Calculated properties

Compound  Space group  System  Functional  Remark  Result
amorphous InGaZnO4 of low density (5.24 g/cm³)  -  O atom (bonded to 1 In, 1 Ga and 1 Zn; 3.19 Å from the defect) at an O vacancy holding two H (charge 0; as two H on metals; the missing O was bonded to 2 Ga and 1 Zn; nearest metals Ga at 1.9 Å, Zn at 2.1 Å, Ga at 2.2 Å, In at 3.4 Å and Ga at 3.7 Å)  HSE06 on r²SCAN geometries  such values missed their lab check; a learned potential made the glass; the sign means little, as η is near 1  oxygen-17 quadrupolar coupling C_Q 5.37 MHz
an O vacancy near the interface of amorphous Al2O3 on amorphous InGa3Zn2O8  -  0.3 Å into the amorphous InGa3Zn2O8 from interface 1, total charge 0, reaction: the O vacancy + H2 → 2 H on its cations  HISS  one path at one site in one model; not checked against measurements  E_a,fwd 1.53 eV
OH-terminated amorphous Ta2O5 (4.7 OH nm⁻²)  -  reaction C6H6N* + H2 → aniline + H* at a full inhibitor layer of aniline (bound by aniline + OH* → C6H6N* + H2O; 3.9 per nm²), 1.27 nm² supercell  r²SCAN+rVV10  one patch of a glass that a learned potential made; the slab has a lower form  d_TS(H–N) of the bond formed in the reaction 1.46 Å; d_TS(H–Ta) of the bond formed in the reaction 1.98 Å; interatomic H–H distance at the TS for a bond that breaks 0.88 Å; N-Ta interatomic distance at the TS geometry (shorter of two bonds broken in the reaction) 2.22 Å; longer of the two scissile N–Ta bond lengths in the TS geometry 3.53 Å; TS imaginary frequency (lower bound) 491 1/cm
β-Si3N4(10-10) with 4.5 NH2 and 4.5 NH per nm²  -  surface Si atom (bonded to 4 N; 3.2 Å below the surface's top heavy atom; one of 6 alike)  r²SCAN on r²SCAN+rVV10 geometries  -  Bader atomic charge q(Si) in the electronic ground state 3.08 e; Bader atomic charge q(Si) in the core-hole final state, hole charge counted 3.05 e
gaseous RuBr4⁺  -  doublet, cation of: ruthenium tetrabromide  ωB97X-D3(BJ)  -  vibrational zero-point energy 0.107 eV; lowest harmonic vibrational wavenumber 59 1/cm; maximum harmonic wavenumber ν̃_max 383 1/cm
silicon  -  (Se_Si + Se_Si) complex, spin state with total moment 1 μB for defect charge +1 and 0 μB for defect charge 0  r2SCAN meta-GGA  depends on the cell's size; such barriers missed their lab check, and real ones can be far lower  Marcus activation energy for electron capture by the defect in charge state +1 0.22 eV
bare Cu(111)  -  ordered monolayer of the phosphonic acid C11H23O3P (R-PO(OH)2 → RPO3H* + ½ H2, R = undec-10-enyl), 4.55 molecules per nm², 1 per cell  r²SCAN+rVV10 on rev-vdW-DF2 geometries  not checked against measurements  energy of reaction per attached molecule starting from the unfunctionalised substrate and the gas (negative if downhill) -2.43 eV; bare-substrate work function 4.94 eV
clean Ru(0001)  -  reaction Ru(dmbd)(CO)3 → Ru(dmbd)(CO)3* (between the inhibitors; Ru(dmbd)(CO)3 = tricarbonyl(2,3-dimethylbutadiene)ruthenium) at a full inhibitor layer of (dimethylamino)trimethylsilane (bound by SiMe3(NMe2) → SiC5H14N* + ½ H2; 1.9 per nm²), 1.57 nm² supercell  rev-vdW-DF2//r²SCAN+rVV10  not checked against measurements; the inhibitors move aside, over an unknown barrier  reaction energy before product desorption, relative to the separated reactants -2.17 eV
V_O defect in amorphous In-Zn oxide, In/Zn = 5/1  -  174-atom model no. 2  r²SCAN + transition-state theory  a learned potential made the glass; not checked against measurements  activation energy of the defect diffusion coefficient, charge +2, 100–400 °C 1.04 eV; log10 D_0 (cm²/s), q = +2, 100–400 °C -3.1
Si-terminated TaSi2(10-12) with one Ta atom 1.2 Å below the surface replaced by Sb  -  antimony relaxes away from the ideal site  BEEF-vdW on rescaled rev-vdW-DF2 geometries  the same calculation in rev-vdW-DF2 missed its lab check on pure metals; reference state: metastable, as a structure with a displaced host atom lies lower  segregation energy relative to the equivalent site 4.2 Å below the surface (negative if this site is favored) -3.54 eV
TiC (100) surface, no adsorbates  -  etch step ClF3(g) → ClF (on 1 Ti) + 2 F (each on 1 Ti) (ClF3 breaking its Cl-F bond), 1.21 nm² surface cell  r²SCAN+rVV10  not checked against measurements; no saddle was found  activation barrier from the start of the path 0.00 eV
an extra Ru atom in hydrogenated amorphous silicon carbide (SiC:H) with 42% H  -  Fermi level at mid-gap  PBEsol on r²SCAN geometries  not checked against measurements; the glass is a bond-switching model  preferred charge state 0.00 e
P(OH)2⁻(g, loosely bound complex) → P(OH)⁻(g) + OH(g)  -  -  ωB97M-V//ωB97X-D3(BJ)  not checked against measurements; a ground state's spin is unsure  energy of dissociation at 0 K 4.03 eV
non-crystalline In-Ga oxide of metal composition In:Ga = 1:1  -  Ga atom (bonded to 5 O; 3.62 Å from the defect) at an O vacancy (charge +2; the missing O was bonded to 1 In and 2 Ga; nearest metals Ga at 1.9 Å, In at 2.5 Å, Ga at 2.7 Å, In at 3.4 Å and Ga at 3.5 Å)  HSE06 on r²SCAN geometries  such values missed their lab check; a learned potential made the glass; includes a lasting rearrangement of the glass; the sign means little, as η is near 1  C_Q(⁷¹Ga) -12.9 MHz
formation of SiIN(C(CH3)(NCH(CH3)2))(CH(CH3)2)* and I* from SiI2N(C(CH3)(NCH(CH3)2))(CH(CH3)2)* on the CoSi(100) surface terminated by Co and Si atoms  -  -  optB88-vdW//rev-vdW-DF2  not checked against measurements  ΔE of reaction with adsorbates at infinite separation -0.44 eV
gas-phase reaction TaCl4(OMe) → TaCl3(OMe) + Cl  -  -  PBE0-D3(BJ)  -  DH_298 (bond dissociation enthalpy) 378.7 kJ mol⁻¹; ΔrS(298 K, 1 bar) 148 J/(mol K)
beta1-NiZn  No. 123  -  GGA-PBEsol  not checked against measurements  spin-summed Fermi surface area 31.9 Å⁻²; average Fermi velocity 8.04 ×10⁵ m/s; DOS at E_F 0.286 states/(eV atom)
one Pd atom on a perfect, vacancy-free 1T-HfS2 ML sheet (freestanding)  -  -  r²SCAN+rVV10  not checked against measurements; may not be converged  penetration barrier through the sheet from the landing site 2.85 eV
reaction [VO(O2)(H2O)4]⁺(aq) ⇌ [VO(O2)(OH)(H2O)3](aq) + H⁺(aq)  -  ligand, in any protonation state: peroxide  PBE0-D3(BJ)/SMD//B3LYP-D4 with no outer waters and a literature proton hydration energy  the same calculation in ωB97M-V/SMD missed its lab check; the method's mean absolute error on like measurements is 4.1 log units  pKa (25 °C) 2.6
H at the Rh(111)/N-terminated wurtzite AlN(000-1) coincidence interface  -  interfacial solute density of one atom per 0.75 nm², 4:3 surface cells in coincidence at 30°, AlN side strained by -0.1% and -0.1%  RPBE  the same calculation in r2SCAN missed its lab check; an idealized interface, with no sites tried inside the AlN  Rice-Wang change in cleavage work per impurity atom (negative when embrittling), impurity left on the Rh side of the cleaved interface -0.62 eV
rock-salt Al0.83Sc0.17N doped with 8.33 at.% La (cation basis)  -  relaxed lattice parameters and positions (zero stress), one Al36Sc8La4N48 SQS, no configurational averaging  r²SCAN+rVV10  -  average Bader charge of Al 2.51 e; average Bader charge of Sc 1.89 e; average Bader charge of La 1.78 e; average Bader charge of N -2.35 e
isolated neutral Zr–Tl diatomic system  -  collision treated classically, repulsive wall only, lowest state found, as a function of relative translational energy  scalar-relativistic MP2  not checked against measurements; less sure, as one determinant describes the pair poorly  MTCS at 100 eV 5.63 Å²
an adlayer of CH3O on Al-terminated γ-TiAl(110)  -  1.37 nm² cell  rev-vdW-DF2  the surface itself rearranges; may be far too high, as forms that rebuild the surface were set aside  work function at an adsorbate density of 12.4 nm⁻² 2.15 eV; Bader net charge per adsorbed species (mean) at 12.4/nm² -0.90 e
bare (100) face of TiN  -  reaction MoF6 → MoF5* + F*, 1.16 nm² supercell  r²SCAN+rVV10  not checked against measurements; the path was followed in a higher electronic state  reaction energy before product desorption, relative to the separated reactants -7.09 eV